Calculated properties

## AlGaN₂ in R3m
GGA-PBEsol results
lattice constant a: 3.140 Å
lattice constant c: 15.38 Å
density: 4.730 g/cm³
mean distance to the nearest neighbour: 1.906 Å
shortest distance from N to its first shell of neighbours: 1.889 Å
longest distance from N to its first shell of neighbours: 1.958 Å

## ZrSiC₂ in R3m
GGA-PBEsol results
lattice constant a: 3.286 Å
lattice constant c: 16.88 Å
density: 4.524 g/cm³
mean distance to the nearest neighbour: 1.970 Å
shortest distance from C to its first shell of neighbours: 1.896 Å
longest distance from C to its first shell of neighbours: 2.111 Å

## purple plague (Al₂Au)
GGA-PBEsol results
lattice constant a: 6.003 Å
density: 7.704 g/cm³
mean distance to the nearest neighbour: 2.599 Å
experiment: a = 6.01 Å (fluorite type), density = 7.71 g/cm³ (fcc, X-ray density from lattice constant)

## ZnSe
GGA-PBEsol results
lattice constant a: 5.630 Å
density: 5.374 g/cm³
mean distance to the nearest neighbour: 2.438 Å
experiment: a = 5.669 Å (300 K), density = 5.27 g/cm³ (zincblende)